{"formula": "LuNiRh2", "sg": "P4/mmm", "case": "lattice fixed to that of LuPt2Ni", "xc": "DFT-LDA", "density of states within about 0.2 eV of the Fermi energy [states/eV per atom]": 1.328, "avg. Fermi velocity vF [10⁵ m/s]": 2.899, "maximum local spin moment [μB]": 0.000}
{"formula": "ReTa4", "sg": "I4/m", "case": "under an applied pressure of 15 GPa", "xc": "LDA (VWN)", "density of states within about 0.2 eV of the Fermi energy [states/eV per atom]": 0.755}
{"formula": "CrNb2V", "sg": "P4/mmm", "case": "lattice fixed to that of Nb2VMo", "xc": "vdW-DF3-opt1", "density of states within about 0.2 eV of the Fermi energy [states/eV per atom]": 1.504, "avg. Fermi velocity vF [10⁵ m/s]": 3.777}
{"formula": "CuGaPd2", "sg": "P4/mmm", "case": "biaxial ε∥ = -0.8%, (001) plane", "xc": "SCAN", "density of states within about 0.2 eV of the Fermi energy [states/eV per atom]": 0.182, "avg. Fermi velocity vF [10⁵ m/s]": 6.192}
{"formula": "C2CdV5", "sg": "Immm", "xc": "DFT (PBEsol)", "density of states within about 0.2 eV of the Fermi energy [states/eV per atom]": 0.597, "Voigt–Reuss–Hill shear modulus [GPa]": 93.45, "VRH Young's modulus [GPa]": 244.8, "Hill-averaged Poisson ratio": 0.309, "longitudinal wave velocity of the polycrystalline aggregate [km/s]": 6.982, "transverse elastic wave velocity in the polycrystal [km/s]": 3.668}
{"formula": "YAu2Zn5", "sg": "Immm", "case": "+1.5% biaxial strain in the (001) plane, other dimensions held", "xc": "DFT (r2SCAN)", "density of states within about 0.2 eV of the Fermi energy [states/eV per atom]": 0.355, "strain energy per atom [meV atom⁻¹]": 4.479, "average in-plane stress (tensile positive) [GPa]": 2.694}
{"formula": "CuHfTi", "sg": "P4/nmm", "case": "biaxial ε∥ = -1.5%, (110) plane", "xc": "DFT (r2SCAN)", "density of states within about 0.2 eV of the Fermi energy [states/eV per atom]": 0.527, "strain energy per atom [meV atom⁻¹]": 4.851, "average in-plane stress (tensile positive) [GPa]": -3.025}
{"formula": "Ni2AuTe6", "sg": "P-31m", "xc": "HISS+SOC", "density of states within about 0.2 eV of the Fermi energy [states/eV per atom]": 0.440}
{"formula": "In3SSe2", "sg": "Immm", "case": "lattice fixed to that of Sc3Se2S", "xc": "optB88-vdW", "density of states within about 0.2 eV of the Fermi energy [states/eV per atom]": 0.364}
{"formula": "AgLa2Sc", "sg": "I4/mmm", "case": "lattice fixed to that of La2YAg", "xc": "DFT (r2SCAN)", "density of states within about 0.2 eV of the Fermi energy [states/eV per atom]": 1.216}
{"formula": "Au3Pt5", "sg": "R-3m", "xc": "BEEF-vdW", "remark": "doubtful", "density of states within about 0.2 eV of the Fermi energy [states/eV per atom]": 0.932}
{"formula": "BiInS2", "sg": "C2/m", "xc": "hybrid DFT (HSE06)", "density of states within about 0.2 eV of the Fermi energy [states/eV per atom]": 0.119}
{"formula": "NiTe4Y5", "sg": "I4/m", "xc": "DFT-LDA", "density of states within about 0.2 eV of the Fermi energy [states/eV per atom]": 0.741}
{"formula": "Ag3Cu5", "sg": "P2/m", "xc": "MS2", "remark": "doubtful: the k-mesh, or the interpolation on it, may be too coarse", "density of states within about 0.2 eV of the Fermi energy [states/eV per atom]": 0.295}
{"formula": "Hf3Mo4", "sg": "I4/mmm", "xc": "DFT (r2SCAN)", "density of states within about 0.2 eV of the Fermi energy [states/eV per atom]": 1.259}
{"formula": "In4NAs3", "sg": "P3m1", "case": "+3% uniaxial strain along [0001], other dimensions held", "xc": "DFT (PBEsol)", "density of states within about 0.2 eV of the Fermi energy [states/eV per atom]": 0.125, "strain energy per atom [meV atom⁻¹]": 8.105, "applied uniaxial stress (σ > 0 for tension) [GPa]": 3.384}